Computed values

We ran HISS on hydrogen interstitial close to the amorphous HfO₂/amorphous InGaZn₄O₇ interface (host a-InGaZn₄O₇, depth from interface 2: 6.4 Å, bonded neighbors: 1 O at q = +1, 1 Ga at q = -1) (remark: one site in one model; one charge is only metastable; the same calculation in HSE06 missed its lab check) and found that its transition level above valence band of amorphous InGaZn4O7 (+1/0) is 6.15 eV.

When defect complex of an oxygen vacancy and an added nitrogen atom near the a-Al₂O₃/a-InGaZn₄O₇ heterointerface (at a depth of 0.2 Å in amorphous Al₂O₃ from interface 1) is calculated with TASK (remark: one site in one model; the glass itself may hold the carrier; the same calculation in HSE06 missed its lab check), the transition level above valence band of amorphous InGaZn4O7 (+1/-1) is 0.32 eV.